DFT results

Compound, Case, Functional, Interatomic distance r(Al-N) for the bond to the departing group [angstrom], Magnitude of the unstable-mode frequency [cm-1], Length of the forming Al–F bond [angstrom], Angle between the forming bond and the leaving-group bond [deg]
the first transition state in the aqueous cleavage of the Al-N bond of AlCl2(H2O)-NH2 (a cluster model of AlN) by HF, "3 further explicit waters, etchant at 1 mol/L, a path on which the metal first binds the new group; at this point: Al-F forms", B3LYP-D4/C-PCM, 1.969, 132, 2.810, 67